Q: What does MACE-MPA-0 (machine-learned potential) give for CdSeTeZn [R3m]?
A: The mean atomic volume is 29.8 Å³ per atom.